According to SevenNet-l3i5 (machine-learned potential), Fe2CuCo2NiCdGa (Pmm2) (1 + 1 superlattice) has a shear modulus (Hill average) of 48.28 GPa, a Young's modulus (Hill average) of 131.0 GPa, a highest zone-centre vibration of the computed cell of 251.8 cm⁻¹, a Poisson's ratio (Hill average) of 0.357, a longitudinal speed of sound in a polycrystal of 4.983 km/s and a transverse speed of sound in a polycrystal of 2.350 km/s.
According to MACE-MPA-0 (machine-learned potential), AgAuCu4 (Amm2) (1 + 1 superlattice) has a shear modulus (Hill average) of 37.05 GPa, a Young's modulus (Hill average) of 100.9 GPa, a highest zone-centre vibration of the computed cell of 191.8 cm⁻¹, a Poisson's ratio (Hill average) of 0.362, a longitudinal speed of sound in a polycrystal of 3.950 km/s and a transverse speed of sound in a polycrystal of 1.838 km/s.
According to r2SCAN meta-GGA, BaSrPb4 (P2_1/m) (2 + 2 superlattice) has a shear modulus (Hill average) of 16.71 GPa, a Young's modulus (Hill average) of 42.93 GPa, a Poisson's ratio (Hill average) of 0.284, a longitudinal speed of sound in a polycrystal of 2.635 km/s, a transverse speed of sound in a polycrystal of 1.447 km/s and an elastic Debye temperature of 144.7 K.
According to MACE-MPA-0 (machine-learned potential), YNiPtB2C (Cmmm) (2 + 2 superlattice) has a shear modulus (Hill average) of 73.89 GPa, a Young's modulus (Hill average) of 194.9 GPa, a Poisson's ratio (Hill average) of 0.319, a longitudinal speed of sound in a polycrystal of 5.650 km/s, a transverse speed of sound in a polycrystal of 2.912 km/s and an elastic Debye temperature of 424.6 K.
At the PET-MAD-S 1.6 (machine-learned potential) level, Ba2AgAuIn (Pmmn) (2 + 2 superlattice) shows a shear modulus (Hill average) of 14.37 GPa, a Young's modulus (Hill average) of 37.74 GPa, a Poisson's ratio (Hill average) of 0.313, a longitudinal speed of sound in a polycrystal of 2.678 km/s, a transverse speed of sound in a polycrystal of 1.398 km/s and an elastic Debye temperature of 147.7 K.
According to MACE-MPA-0 (machine-learned potential), Hf3Nb3Si2 (R32) (1 + 1 superlattice) has a shear modulus (Hill average) of 76.83 GPa, a Young's modulus (Hill average) of 201.3 GPa, a highest zone-centre vibration of the computed cell of 211.5 cm⁻¹, a Poisson's ratio (Hill average) of 0.310, a longitudinal speed of sound in a polycrystal of 5.199 km/s and a transverse speed of sound in a polycrystal of 2.727 km/s.
At the PET-OMat-S (machine-learned potential) level, Hf3Zr3PtPd (R3) (1 + 1 superlattice) shows a shear modulus (Hill average) of 30.27 GPa, a Young's modulus (Hill average) of 83.82 GPa, a highest zone-centre vibration of the computed cell of 223.2 cm⁻¹, a Poisson's ratio (Hill average) of 0.385, a longitudinal speed of sound in a polycrystal of 3.757 km/s and a transverse speed of sound in a polycrystal of 1.627 km/s.
According to MACE-MPA-0 (machine-learned potential), BaMg2CuIn (I4mm) has a shear modulus (Hill average) of 14.82 GPa, a Young's modulus (Hill average) of 38.57 GPa, an elastic constant C11 of 48.27 GPa, an elastic constant C12 of 20.59 GPa, an elastic constant C13 of 28.30 GPa and an elastic constant C33 of 40.34 GPa.
According to SevenNet-0 (machine-learned potential), CsKV2N4 (F-43m) has a shear modulus (Hill average) of 27.63 GPa, a Young's modulus (Hill average) of 76.36 GPa, an elastic constant C11 of 128.6 GPa, an elastic constant C12 of 97.23 GPa, an elastic constant C44 of 40.36 GPa and a Poisson's ratio (Hill average) of 0.382.
According to PET-OMAD-S+D3(BJ) (machine-learned potential), SrCaMo2O8 (I-4) (1 + 1 superlattice) has a shear modulus (Hill average) of 36.73 GPa, a Young's modulus (Hill average) of 95.72 GPa, a highest zone-centre vibration of the computed cell of 878.8 cm⁻¹, a Poisson's ratio (Hill average) of 0.303, a longitudinal speed of sound in a polycrystal of 5.260 km/s and a transverse speed of sound in a polycrystal of 2.796 km/s.
At the PET-MAD-S 1.6 (machine-learned potential) level, BaLaCuSe3 (P2_1/m) shows a shear modulus (Hill average) of 22.57 GPa, a Young's modulus (Hill average) of 57.58 GPa, a highest zone-centre vibration of the computed cell of 187.4 cm⁻¹, a Poisson's ratio (Hill average) of 0.275, a longitudinal speed of sound in a polycrystal of 3.662 km/s and a transverse speed of sound in a polycrystal of 2.039 km/s.
According to PET-OMat-S (machine-learned potential), Sr2Fe2As2N (C2/m) has a shear modulus (Hill average) of 35.55 GPa, a Young's modulus (Hill average) of 88.99 GPa, a Poisson's ratio (Hill average) of 0.252, a longitudinal speed of sound in a polycrystal of 4.341 km/s, a transverse speed of sound in a polycrystal of 2.501 km/s and an elastic Debye temperature of 310.9 K.
At the MACE-MPA-0 (machine-learned potential) level, PtZnO2 (R-3m) shows a shear modulus (Hill average) of 51.43 GPa, a Young's modulus (Hill average) of 135.9 GPa, an elastic constant C11 of 160.0 GPa, an elastic constant C12 of 89.75 GPa, an elastic constant C13 of 71.34 GPa and an elastic constant C33 of 438.7 GPa.
At the r2SCAN meta-GGA level, CdHgSe2 (P-4m2) (2 + 2 superlattice) shows a shear modulus (Hill average) of 14.23 GPa, a Young's modulus (Hill average) of 39.06 GPa, a Poisson's ratio (Hill average) of 0.373, a longitudinal speed of sound in a polycrystal of 3.240 km/s, a transverse speed of sound in a polycrystal of 1.460 km/s and an elastic Debye temperature of 159.0 K.
According to PET-OMAD-S (machine-learned potential), Y2Si3Ge3 (Amm2) (1 + 1 superlattice) has a shear modulus (Hill average) of 57.09 GPa, a Young's modulus (Hill average) of 140.1 GPa, a highest zone-centre vibration of the computed cell of 400.6 cm⁻¹, a Poisson's ratio (Hill average) of 0.227, a longitudinal speed of sound in a polycrystal of 5.584 km/s and a transverse speed of sound in a polycrystal of 3.317 km/s.
At the PET-OMat-S (machine-learned potential) level, Mn2CoIrPt4 (P4/mmm) (1 + 1 superlattice) shows a shear modulus (Hill average) of 111.4 GPa, a Young's modulus (Hill average) of 252.7 GPa, an elastic constant C11 of 213.5 GPa, an elastic constant C12 of 65.03 GPa, an elastic constant C13 of 66.86 GPa and an elastic constant C33 of 213.1 GPa.
At the SevenNet-l3i5 (machine-learned potential) level, AgAu (Pmma) (3 + 3 superlattice) shows a shear modulus (Hill average) of 20.07 GPa, a Young's modulus (Hill average) of 56.86 GPa, a Poisson's ratio (Hill average) of 0.416, a longitudinal speed of sound in a polycrystal of 3.165 km/s, a transverse speed of sound in a polycrystal of 1.198 km/s and an elastic Debye temperature of 154.1 K.
At the MACE-MPA-0 (machine-learned potential) level, Cu2AuGaSe2S2 (Fmm2) (1 + 1 superlattice) shows a shear modulus (Hill average) of 15.20 GPa, a Young's modulus (Hill average) of 42.25 GPa, a highest zone-centre vibration of the computed cell of 283.0 cm⁻¹, a Poisson's ratio (Hill average) of 0.390, a longitudinal speed of sound in a polycrystal of 3.752 km/s and a transverse speed of sound in a polycrystal of 1.596 km/s.
According to PET-OMat-S (machine-learned potential), TaMoVCrC2 (Pm) (1 + 1 superlattice) has a shear modulus (Hill average) of 123.8 GPa, a Young's modulus (Hill average) of 319.9 GPa, a highest zone-centre vibration of the computed cell of 706.1 cm⁻¹, a Poisson's ratio (Hill average) of 0.292, a longitudinal speed of sound in a polycrystal of 6.683 km/s and a transverse speed of sound in a polycrystal of 3.623 km/s.
At the PET-MAD-S 1.6 (machine-learned potential) level, AgHfZrPd (P4mm) shows a shear modulus (Hill average) of 46.59 GPa, a Young's modulus (Hill average) of 122.7 GPa, an elastic constant C11 of 147.5 GPa, an elastic constant C12 of 101.7 GPa, an elastic constant C13 of 91.78 GPa and an elastic constant C33 of 138.3 GPa.
At the PET-MAD-S 1.6 (machine-learned potential) level, Ba2Ag2BiSb (P-6m2) (1 + 1 superlattice) shows a shear modulus (Hill average) of 26.82 GPa, a Young's modulus (Hill average) of 65.14 GPa, a highest zone-centre vibration of the computed cell of 133.3 cm⁻¹, a Poisson's ratio (Hill average) of 0.214, a longitudinal speed of sound in a polycrystal of 3.249 km/s and a transverse speed of sound in a polycrystal of 1.959 km/s.
At the MACE-MPA-0 (machine-learned potential) level, Y6HfTiO2 (Pmma) (2 + 2 superlattice) shows a shear modulus (Hill average) of 45.19 GPa, a Young's modulus (Hill average) of 113.4 GPa, a Poisson's ratio (Hill average) of 0.254, a longitudinal speed of sound in a polycrystal of 4.845 km/s, a transverse speed of sound in a polycrystal of 2.781 km/s and an elastic Debye temperature of 325.8 K.
According to PET-OMAD-S (machine-learned potential), La2ScGaC (P4/mmm) has a shear modulus (Hill average) of 30.79 GPa, a Young's modulus (Hill average) of 79.95 GPa, an elastic constant C11 of 135.2 GPa, an elastic constant C12 of 18.88 GPa, an elastic constant C13 of 35.04 GPa and an elastic constant C33 of 149.2 GPa.
According to PET-MAD-S 1.6+D3(BJ) (machine-learned potential), Ca2CdZnS4 (Pmm2) has a shear modulus (Hill average) of 9.61 GPa, a Young's modulus (Hill average) of 27.21 GPa, a highest zone-centre vibration of the computed cell of 323.0 cm⁻¹, a Poisson's ratio (Hill average) of 0.416, a longitudinal speed of sound in a polycrystal of 4.650 km/s and a transverse speed of sound in a polycrystal of 1.766 km/s.
According to PET-MAD-S 1.6 (machine-learned potential), MgCuAgSnTe4 (P222) (1 + 1 superlattice) has a shear modulus (Hill average) of 14.83 GPa, a Young's modulus (Hill average) of 39.84 GPa, a highest zone-centre vibration of the computed cell of 265.2 cm⁻¹, a Poisson's ratio (Hill average) of 0.344, a longitudinal speed of sound in a polycrystal of 3.399 km/s and a transverse speed of sound in a polycrystal of 1.659 km/s.
At the PET-OMAD-S (machine-learned potential) level, Ba2CaMgPb2 (P2_1/c) (2 + 2 superlattice) shows a shear modulus (Hill average) of 16.67 GPa, a Young's modulus (Hill average) of 40.82 GPa, a Poisson's ratio (Hill average) of 0.224, a longitudinal speed of sound in a polycrystal of 2.808 km/s, a transverse speed of sound in a polycrystal of 1.674 km/s and an elastic Debye temperature of 168.6 K.
At the PET-MAD-S 1.6 (machine-learned potential) level, Rh6IrPt (P4/mmm) (1 + 1 superlattice) shows a shear modulus (Hill average) of 145.5 GPa, a Young's modulus (Hill average) of 367.0 GPa, a Poisson's ratio (Hill average) of 0.261, a longitudinal speed of sound in a polycrystal of 5.497 km/s, a transverse speed of sound in a polycrystal of 3.125 km/s and an elastic Debye temperature of 429.2 K.
According to MACE-MPA-0 (machine-learned potential), MoWPt4Pd4 (P2_1/m) (2 + 2 superlattice) has a shear modulus (Hill average) of 98.80 GPa, a Young's modulus (Hill average) of 262.1 GPa, a Poisson's ratio (Hill average) of 0.327, a longitudinal speed of sound in a polycrystal of 4.884 km/s, a transverse speed of sound in a polycrystal of 2.478 km/s and an elastic Debye temperature of 332.8 K.
At the DFT (PBEsol) level, Ti4Fe3Ir (P4/mmm) shows a shear modulus (Hill average) of 83.14 GPa, a Young's modulus (Hill average) of 220.9 GPa, an elastic constant C11 of 348.1 GPa, an elastic constant C12 of 131.1 GPa, an elastic constant C13 of 162.5 GPa and an elastic constant C33 of 320.5 GPa.
According to MACE-MPA-0 (machine-learned potential), ScTlCu2O4 (P-6m2) (2 + 2 superlattice) has a shear modulus (Hill average) of 27.45 GPa, a Young's modulus (Hill average) of 76.25 GPa and a Poisson's ratio (Hill average) of 0.389.
At the EAM (force field) level, FeNi4Pt (Amm2) shows a shear modulus (Hill average) of 66.97 GPa, a Young's modulus (Hill average) of 179.5 GPa, a highest zone-centre vibration of the computed cell of 300.8 cm⁻¹, a Poisson's ratio (Hill average) of 0.340, a longitudinal speed of sound in a polycrystal of 4.818 km/s and a transverse speed of sound in a polycrystal of 2.373 km/s.
At the PET-MAD-S 1.6 (machine-learned potential) level, K2Na2PoTe (P4/nmm) (2 + 2 superlattice) shows a shear modulus (Hill average) of 9.87 GPa, a Young's modulus (Hill average) of 24.85 GPa, an elastic constant C11 of 34.05 GPa, an elastic constant C12 of 5.14 GPa, an elastic constant C13 of 12.26 GPa and an elastic constant C33 of 26.98 GPa.